DFT results

[RPA@r2SCAN] Fe₃CaO₄ in Pm3̄m (remark: doubtful: the cell and its end members may not have kept one structure): alloy formation enthalpy from the Fm3̄m parent compounds CaO and FeO = 104.9 meV per atom